Simulation summary

Compound  System  Method  Remark  Result
amorphous SiOCN with 11% H (modelled as Si40O40N18C10H14)  reaction Si-N + H2S → Si-SH + H-N of one molecule with one Si-N bond, at one 1.72 Å bond picked for a low transition state, with the attacked Si bonded to 1 O and 3 N, and the leaving N to 1 H and 2 Si at angles of 116° and 116° to the bond, in the product  r2SCAN+rVV10  the glass is a bond-switching model; the attacked bond doesn't fully break  internuclear distance r between the attacked silicon and the leaving nitrogen 1.93 Å; Si–S distance (attacked atom to the molecule's S) 2.31 Å; interatomic distance between the reacting molecule's S and the migrating H 2.45 Å; interatomic distance between the departing N and the migrating H 1.03 Å
non-crystalline SiBCN with 8 atom % H (represented by Si28B24N54C8H10)  reaction Si-N + CH3OH → Si-OCH3 + H-N of one molecule with one Si-N bond, at one 1.78 Å bond picked as typical, with the attacked Si bonded to 4 N, and the leaving N to 3 Si at angles of 111° and 122° to the bond, in the product  r2SCAN+rVV10  the glass is a bond-switching model  internuclear distance r between the attacked silicon and the leaving nitrogen 3.15 Å; Si–O distance (attacked atom to the molecule's O) 1.69 Å; interatomic distance between the reacting molecule's O and the migrating H 2.39 Å; interatomic distance between the departing N and the migrating H 1.01 Å